Computed values

Compound; Case; Method; Remark; Barrier to hop into a neighbouring W vacancy [eV]; Activation energy of the vacancy hop relative to W's own (barrier difference less binding) [eV]
substitutional In on the W site in amorphous W4N; averaged over sites; PBEsol on r2SCAN geometries; "not checked against measurements; a learned potential made the glass; only 1 site gave a value; sites were chosen for an easy hop of the host's atom"; 0.29; -1.67